Computed values

- Ge2C3 [No. 160], (0001) plane strained biaxially by -0.75%: r2SCAN+rVV10 cell volume per atom 11.0 Å3/atom